First-principles data

Task: estimate the LAK on r2SCAN geometries result for an O atom (bonded to 2 Ga and 1 Zn; 2.76 Å from the defect) at an O vacancy (charge +2; the missing O was bonded to 3 Ga and 1 Zn; nearest metals Zn at 2.3 Å, Ga at 2.4 Å, Ga at 2.5 Å, Ga at 2.6 Å and Ga at 3.2 Å) in amorphous GaZnO_x (Ga/Zn = 5/1) (remark: such values missed their lab check; a learned potential made the glass; includes a lasting rearrangement of the glass).
Answer: nuclear quadrupole coupling constant C_Q of ¹⁷O 5.50 MHz

Task: estimate the LAK on r2SCAN geometries result for an O atom (bonded to 3 In and 1 Zn; 3.88 Å from the defect) at an O vacancy holding one H (charge -1; as H on metal; the missing O was bonded to 2 In and 2 Zn; nearest metals Zn at 1.8 Å, Zn at 2.0 Å, In at 2.1 Å, In at 2.6 Å and Zn at 3.8 Å) in amorphous InGaZnO4 (remark: such values missed their lab check; a learned potential made the glass; it may ionize in a larger cell; metals trap two of the electrons, and in HSE06 such forms are almost never as stable as charge +1).
Answer: nuclear quadrupole coupling constant C_Q of ¹⁷O -2.06 MHz

Q: What does DFT (r2SCAN) give for an O atom (bonded to 1 In and 2 Ga; 3.50 Å from the defect) at an O vacancy holding one H (charge -1; as H on metal; the missing O was bonded to 4 Zn; nearest metals Zn at 1.6 Å, Zn at 1.8 Å, Zn at 1.8 Å, Zn at 2.3 Å and Zn at 3.1 Å) in amorphous In-Ga-Zn-O (In:Ga:Zn = 1:3:6) (remark: such values missed their lab check; a learned potential made the glass; metals trap two of the electrons, and in HSE06 such forms are almost never as stable as charge +1)?
A: The nuclear quadrupole coupling constant C_Q of ¹⁷O is 5.64 MHz and the quadrupole asymmetry parameter η is 0.37.

Q: What does LAK on r2SCAN geometries give for an O atom (bonded to 3 In and 1 Zn; to 2 In and 1 Zn without the defect; 3.34 Å from the defect) at an O vacancy holding two H (charge 0; as two H on metals; the missing O was bonded to 1 In and 3 Zn; nearest metals Zn at 1.8 Å, In at 1.8 Å, Zn at 2.2 Å, Zn at 2.7 Å and In at 3.2 Å) in amorphous InZnO_x (In/Zn = 1/2) (remark: such values missed their lab check; a learned potential made the glass)?
A: The nuclear quadrupole coupling constant C_Q of ¹⁷O is 1.79 MHz.

Q: What does DFT (r2SCAN) give for an O atom (bonded to 1 In and 2 Ga; 2.77 Å from the defect) at interstitial H (charge +1; as a hydroxyl; nearest metals Ga at 2.4 Å, In at 2.5 Å, Ga at 2.5 Å, Ga at 2.8 Å and Ga at 3.0 Å) in amorphous In-Ga-Zn-O (In:Ga:Zn = 2:3:1) (remark: such values missed their lab check; a learned potential made the glass; includes a lasting rearrangement of the glass)?
A: The nuclear quadrupole coupling constant C_Q of ¹⁷O is 5.48 MHz and the quadrupole asymmetry parameter η is 0.64.

Task: estimate the HSE06 on r2SCAN geometries result for an O atom (bonded to 3 In at 2.05 to 2.22 Å) in amorphous InGaO_x (In/Ga = 3/1) (defect-free, quenched sample 8) (remark: such values missed their lab check; a learned potential made the glass).
Answer: nuclear quadrupole coupling constant C_Q of ¹⁷O 5.28 MHz

Q: What does LAK on r2SCAN geometries give for an O atom (bonded to 1 In and 2 Ga; 3.26 Å from the defect) at an O vacancy holding one H (charge +1; as H on metal; the missing O was bonded to 3 Ga; nearest metals Ga at 1.8 Å, Ga at 1.8 Å, Ga at 3.3 Å, Ga at 3.4 Å and Ga at 3.4 Å) in amorphous In-Ga-Zn-O (In:Ga:Zn = 1:3:2) (remark: such values missed their lab check; a learned potential made the glass)?
A: The nuclear quadrupole coupling constant C_Q of ¹⁷O is 5.11 MHz.

Task: estimate the DFT (r2SCAN) result for an O atom (bonded to 3 Ga; 2.75 Å from the defect) at interstitial H (charge +1; as a hydroxyl; nearest metals Ga at 2.4 Å, Ga at 2.4 Å, Ga at 2.5 Å, Ga at 2.5 Å and Ga at 2.6 Å) in amorphous Ga2O3 (remark: such values missed their lab check; a learned potential made the glass).
Answer: nuclear quadrupole coupling constant C_Q of ¹⁷O 5.40 MHz and quadrupole asymmetry parameter η 0.51